Within r²SCAN, TaRhAl (Pnma, no. 62) is found to have a heat of formation of -0.5 eV atom⁻¹. Within r2SCANh, AcTe (Fm-3m, no. 225) is found to have a heat of formation of -1.8 eV atom⁻¹. Within r²SCAN, beryllium (P63/mmc, no. 194) (spin-paired calculation) is found to have a heat of formation of 0.0 eV atom⁻¹. Within r2SCAN+rVV10, Tl2Pb2Te3 (C2/c, no. 15) is found to have a heat of formation of -0.4 eV atom⁻¹. Within r2SCAN+rVV10, GaAl2Te3 (C2/m) is found to have a heat of formation of -0.4 eV atom⁻¹. Within r²SCAN, Ba15Ti24SnO64 (Cm) is found to have a heat of formation of -3.3 eV atom⁻¹. Within r2SCAN+rVV10, ScNiZn (Pnma, no. 62) is found to have a heat of formation of -0.5 eV atom⁻¹. Within r²SCAN, NiAs-type RhBi (P63/mmc) is found to have a heat of formation of -0.2 eV atom⁻¹. In2SeS2 (Cc) was studied in r²SCAN, where its heat of formation equals -0.7 eV atom⁻¹. CuAs2O6 (C2/m, no. 12) was studied in r2SCAN+U+rVV10, where its heat of formation equals -1.3 eV atom⁻¹. half-Heusler ScNiSb (F-43m) was studied in r²SCAN, where its heat of formation equals -1.0 eV atom⁻¹. Within optB86b-vdW, Bi2TeSe2 (R3m, no. 160) is found to have a heat of formation of -0.3 eV atom⁻¹. Measurements on Bi2TeSe2 (R-3m) find a formation enthalpy of -128 kJ/mol. Re4As6Se3 (R3m, no. 160) was studied in r2SCAN+rVV10, where its heat of formation equals -0.2 eV atom⁻¹. BiIn7Si8O28 (C2) was studied in r2SCANh, where its heat of formation equals -2.5 eV atom⁻¹. Ba2Fe6O11 (Pnnm, no. 58) was studied in r²SCAN, where its heat of formation equals -2.0 eV atom⁻¹. Within r²SCAN, ErPd3Zn2 (P63/mmc, no. 194) is found to have a heat of formation of -0.8 eV atom⁻¹.